Calculated properties

[DD-RSH-CAM with spin-orbit coupling] wurtzite BeTe (P63mc): calculated Eg^dir − Eg (DD-RSH-CAM) = 0.65 eV
[a thermal average over PBEsol's bands (fitted to HSE06's, with spin-orbit coupling)] chalcopyrite BeGeN2, carriers: holes: hole conductivity effective mass (HSE06 bands) = 0.850 m_0
[HSE06 hybrid DFT] tetragonal Tl4SrTe3 (I4/mcm, #140): calculated energy band gap = 0.73 eV
[r2SCAN meta-GGA] cubic K2WO3(TeO3) (P2_13, #198), (110) slab: surface energy γ = 0.39 J/m²
[r2SCAN meta-GGA] tetragonal In3W5O15 (P4/mbm, #127): mean atomic volume = 13.0 A^3/atom
[r2SCAN meta-GGA] zinc-blende indium mononitride(331) surface: surface energy γ = 1.83 J/m²
[ensemble Monte Carlo (on r2SCAN's valleys corrected by HSE06)] tetragonal MgB2Se4 (I-4, #82), bands: hse06, direction: fastest, kelvin: 300, field: 100, length: 50: longitudinal electron mobility (∥ E, Monte Carlo) = 78 cm²/(V s)
[r2SCAN meta-GGA] triclinic YCrMoO6 (P1, #1) (remark: the magnetic order is undecided): largest local moment = 2.27 Bohr magnetons, μ0M = 0.30 T, magnetic energy difference ΔE = E_other − EFM (lowest-energy other order) = 0.2 meV per magnetic atom